Calculated properties

A nanosheet of Hf4PtS8TeSe was studied in HSE06@PBE, where its E_vac − E_VBM equals 5.4 eV.
A nanosheet of SnSc2Te4 was studied in DFT (PBEsol), where its E_vac − E_VBM equals 5.0 eV.
A sheet of WTe2 was studied in DFT (PBE), where its E_vac − E_VBM equals 4.7 eV.
Within PBE0@PBE, a sheet of BiOI (+1% uniaxial strain along a shortest lattice vector) is found to have an E_vac − E_VBM of 7.2 eV.
A nanosheet of AuCuO4Cl2 was studied in DFT (PBEsol), where its E_vac − E_VBM equals 6.5 eV.
Within HSE06@PBE, a nanosheet of HfSSe (biaxially strained in plane by +0.8%) is found to have an E_vac − E_VBM of 6.4 eV.
Within HSE06@PBE, a nanosheet of MoTe2 is found to have an E_vac − E_VBM of 5.0 eV.
Within DFT (PBE), a nanosheet of MoS2 (biaxially strained in plane by +3.6%) is found to have an E_vac − E_VBM of 5.7 eV.
Within DFT-LDA, a nanosheet of In4Te2SeS (uniaxial ε = +0.75% along the shortest lattice translation) (remark: doubtful) is found to have an E_vac − E_VBM of 5.5 eV.
A nanosheet of MoSeTe (uniaxial strain of +0.75% in the sheet plane, transverse to the shortest primitive vector) was studied in DFT (PBE) (remark: doubtful), where its E_vac − E_VBM equals 5.5 eV.
A nanosheet of ZrTi2SnS8 (biaxially strained in plane by +4%) was studied in PBEsol+SOC, where its E_vac − E_VBM equals 6.4 eV.
A sheet of TiBr2 (+1.2% uniaxial strain along a shortest lattice vector) was studied in PBEsol+SOC, where its E_vac − E_VBM equals 4.4 eV.
A sheet of YLuCl6 (+0.75% biaxial strain in its plane) was studied in HSE06@PBE, where its E_vac − E_VBM equals 9.4 eV.
Within DFT (PBEsol), a nanosheet of Sb3GaSe2Te4 is found to have an E_vac − E_VBM of 5.0 eV.
A nanosheet of MoSSe (biaxially strained in plane by -3%) was studied in DFT (PBEsol), where its E_vac − E_VBM equals 5.5 eV.
Within rSCAN, a nanosheet of MgPbO2 (biaxially strained in plane by +3%) (remark: doubtful) is found to have an E_vac − E_VBM of 4.9 eV.
Within DFT (PBE), a nanosheet of WSe2 is found to have an E_vac − E_VBM of 5.1 eV.
Within revPBE, a nanosheet of GeSb2SeTe3 (biaxially strained in plane by +1.5%) (remark: doubtful) is found to have an E_vac − E_VBM of 5.1 eV.
A sheet of WS2 (+2% uniaxial strain in its plane, at right angles to a shortest lattice vector, other dimensions held) was studied in r2SCAN meta-GGA, where its E_vac − E_VBM equals 5.8 eV.
Within TPSS, a nanosheet of MgSn5O6 (remark: doubtful) is found to have an E_vac − E_VBM of 5.0 eV.
Within r2SCAN meta-GGA, a nanosheet of In2SeS (remark: doubtful) is found to have an E_vac − E_VBM of 6.5 eV.
A sheet of HfNBr (+1% biaxial strain in its plane) was studied in revTPSS, where its E_vac − E_VBM equals 6.2 eV.
Within LAK, a nanosheet of BiSb3Te6 (biaxially strained in plane by +1%) is found to have an E_vac − E_VBM of 5.0 eV.
Within HSE06 hybrid DFT, a nanosheet of SrSn3O4 (remark: doubtful) is found to have an E_vac − E_VBM of 5.9 eV.